Computed values

HSE06 gives cubic K4CaU3S12 (Im-3m, No. 229) a calculated energy gap of 1.26 eV.

r2SCAN+rVV10 predicts that tetragonal NaTlIn2I8 (I-4m2, No. 119) has a calculated energy gap of 2.44 eV.

HSE06 gives monoclinic BaYBr5 (C2/c, No. 15) a calculated energy gap of 4.59 eV.

r2SCAN+rVV10 gives HgGa2Te3Se (P1) a calculated energy gap of 1.11 eV.

HSE06 gives cubic RaSrMnWO6 (F-43m, No. 216) a calculated energy gap of 3.23 eV.

HSE06 predicts that rhombohedral Li2SrPbBr6 (R3, No. 146) has a calculated energy gap of 4.37 eV.

HSE06 predicts that trigonal MgZn2Sb2 (P-3m1, No. 164) has a calculated energy gap of 0.00 eV.

HSE06 gives orthorhombic CsTmCoS3 (Cmcm, No. 63) (remark: 4f levels left out) a calculated energy gap of 2.49 eV.